Computed values

reaction Ru(Me-amd)2(CO)2* + O* → Ru(Me-amd)2(CO)* + CO2* on Ru(10-15), Me-amd: N,N'-dimethylacetamidinate
functional: harmonic transition-state theory on rev-vdW-DF2
remark: this method missed its lab check on barriers; only an estimate, as no saddle converged
log10 of the site-normalized forward rate constant in s⁻¹ at unit coverages, 200 °C: -7.9
log10 of the site-normalized forward rate constant in s⁻¹ at unit coverages, 300 °C: -4.0
log10 of the site-normalized forward rate constant in s⁻¹ at unit coverages, 400 °C: -1.3
log10 k_b (s⁻¹ per site, unit coverages) at 300 °C: -6.0

H-transfer step from adsorbed CH₂CH to the Mo(321) surface, CH₂CH* → C₂H₂* + H*
functional: harmonic transition-state theory on r²SCAN+rVV10//rev-vdW-DF2
remark: the same calculation in rev-vdW-DF2 missed its lab check on barriers
decadic logarithm of the forward rate coefficient in s⁻¹ at 200 °C: 11.0
decadic logarithm of the forward rate coefficient in s⁻¹ at 300 °C: 11.4
decadic logarithm of the forward rate coefficient in s⁻¹ at 400 °C: 11.7
log10 k_b (s⁻¹ per site, unit coverages) at 300 °C: 1.6

the reaction Al(CH3)Cl* → AlCl* + CH3* on Rh(111)
functional: harmonic transition-state theory on optB88-vdW//rev-vdW-DF2
remark: the same calculation in rev-vdW-DF2 missed its lab check on barriers
decadic logarithm of the forward rate coefficient in s⁻¹ at 200 °C: 10.4
decadic logarithm of the forward rate coefficient in s⁻¹ at 300 °C: 10.8
decadic logarithm of the forward rate coefficient in s⁻¹ at 400 °C: 11.0
log10 k_b (s⁻¹ per site, unit coverages) at 300 °C: 11.0